Simulation summary

BaGe<sub>6</sub>Ir<sub>4</sub> (I-42m) was studied in PBEsol (remark: without LO-TO splitting), where its top zone-centre optical mode equals 288 cm^-1.

CaCo4As2 (P42/mnm) was studied in MACE-MPA-0 (machine-learned potential) (remark: without LO-TO splitting), where its top zone-centre optical mode equals 240 cm^-1.

CNO<sub>2</sub>Sc<sub>4</sub> (I4/mmm) was studied in SevenNet-0 (machine-learned potential) (remark: without LO-TO splitting), where its top zone-centre optical mode equals 530 cm^-1.

Ca<sub>2</sub>InIr<sub>2</sub>Sn<sub>3</sub> (Cm) was studied in PET-OMat-S (machine-learned potential) (remark: without LO-TO splitting), where its top zone-centre optical mode equals 186 cm^-1.

Within PBEsol, Ag<sub>2</sub>Nb<sub>3</sub>Se<sub>6</sub>Te (Amm2) (remark: without LO-TO splitting) is found to have a top zone-centre optical mode of 339 cm^-1.

Zr3N2 (Immm) was studied in PET-OMAD-S (machine-learned potential) (remark: without LO-TO splitting), where its top zone-centre optical mode equals 532 cm^-1.

Within PET-OMAD-S (machine-learned potential), Mo<sub>3</sub>Ti<sub>5</sub> (P4/mmm) (remark: without LO-TO splitting) is found to have a top zone-centre optical mode of 268 cm^-1.

Within PBEsol, BaInRh<sub>2</sub> (R-3m) (remark: without LO-TO splitting) is found to have a top zone-centre optical mode of 214 cm^-1.

Within PET-MAD-S 1.6 (machine-learned potential), Pd2PtGe2 (Cmc21) (remark: without LO-TO splitting) is found to have a top zone-centre optical mode of 218 cm^-1.

BrHIY (P-3m1) was studied in SevenNet-0+D3(BJ) (machine-learned potential) (remark: without LO-TO splitting), where its top zone-centre optical mode equals 973 cm^-1.

AlCaPtSr (R3m) was studied in PBEsol (remark: without LO-TO splitting), where its top zone-centre optical mode equals 319 cm^-1.

Co<sub>7</sub>Rh<sub>3</sub> (Amm2) was studied in SevenNet-l3i5 (machine-learned potential) (remark: without LO-TO splitting), where its top zone-centre optical mode equals 311 cm^-1.

CoFeMn<sub>2</sub> (R3m) was studied in PBEsol (remark: without LO-TO splitting), where its top zone-centre optical mode equals 273 cm^-1.

Within SevenNet-0+D3(BJ) (machine-learned potential), SrCaO4 (C2/m) (remark: without LO-TO splitting) is found to have a top zone-centre optical mode of 832 cm^-1.

C<sub>2</sub>GaTa<sub>4</sub>Zn (P-6m2) was studied in PBEsol (remark: without LO-TO splitting), where its top zone-centre optical mode equals 698 cm^-1.

Within EAM (force field), WPt3Ni (C2/c) (remark: doubtful: it relaxed to a cell whose proportions differ from the given one's by over 8%; without LO-TO splitting) is found to have a top zone-centre optical mode of 232 cm^-1.

Within PET-OMat-S (machine-learned potential), La3FeC3 (Cmcm) (remark: without LO-TO splitting) is found to have a top zone-centre optical mode of 668 cm^-1.

Mo<sub>3</sub>Ta<sub>3</sub>V<sub>2</sub> (Immm) was studied in SevenNet-0 (machine-learned potential) (remark: without LO-TO splitting), where its top zone-centre optical mode equals 227 cm^-1.

Bi<sub>3</sub>Mn<sub>2</sub> (R-3c) was studied in MACE-MPA-0 (machine-learned potential) (remark: without LO-TO splitting), where its top zone-centre optical mode equals 199 cm^-1.

Within PET-OMat-S (machine-learned potential), KNaRbSb (F-43m) (remark: without LO-TO splitting) is found to have a top zone-centre optical mode of 120 cm^-1.

GaNi<sub>4</sub>Ta (C2/m) was studied in PBEsol (remark: without LO-TO splitting), where its top zone-centre optical mode equals 275 cm^-1.

Within PBEsol, Mo<sub>2</sub>V<sub>5</sub> (C2/m) (remark: without LO-TO splitting) is found to have a top zone-centre optical mode of 283 cm^-1.

Within MACE-MPA-0 (machine-learned potential), Ni<sub>2</sub>ScTi (P4/mmm) (remark: without LO-TO splitting) is found to have a top zone-centre optical mode of 239 cm^-1.

Mo<sub>2</sub>SSe<sub>2</sub>Te (Cm) was studied in PET-OMat-S+D3(BJ) (machine-learned potential) (remark: without LO-TO splitting), where its top zone-centre optical mode equals 399 cm^-1.

Within PBEsol, Al<sub>2</sub>Ge<sub>2</sub>O<sub>8</sub>Sr (P-3) (remark: without LO-TO splitting) is found to have a top zone-centre optical mode of 1054 cm^-1.

Within PBEsol, RbKBi2O4 (C2) (remark: without LO-TO splitting) is found to have a top zone-centre optical mode of 524 cm^-1.

Au<sub>5</sub>Sb<sub>2</sub>Sn<sub>2</sub> (C2/m) was studied in r²SCAN (remark: without LO-TO splitting), where its top zone-centre optical mode equals 135 cm^-1.

Ag<sub>3</sub>In<sub>3</sub>Zn (P6<sub>3</sub>/mmc) was studied in PET-OMAD-S (machine-learned potential) (remark: without LO-TO splitting), where its top zone-centre optical mode equals 182 cm^-1.

Within PBEsol, Mn<sub>7</sub>Nb<sub>6</sub> (R-3m) (remark: without LO-TO splitting) is found to have a top zone-centre optical mode of 311 cm^-1.

Within PBEsol, ordered Mg<sub>2</sub>In<sub>2.5</sub>Ga<sub>0.5</sub> (P4/mmm) (remark: without LO-TO splitting) is found to have a top zone-centre optical mode of 202 cm^-1.

Within PET-OMat-S (machine-learned potential), TiMoAl2 (Imm2) (remark: without LO-TO splitting) is found to have a top zone-centre optical mode of 356 cm^-1.

Within PBEsol, C<sub>3</sub>Hf<sub>2</sub>Nb (I4/mmm) (remark: without LO-TO splitting) is found to have a top zone-centre optical mode of 657 cm^-1.